DFT results

MgMn2Pd3 intermetallic in Pmmm, #47 (compare: mixture) was studied in BEEF-vdW against the same mixture relaxed again, where its energy in BEEF-vdW above the mixture of its competing phases equals 20 meV per atom.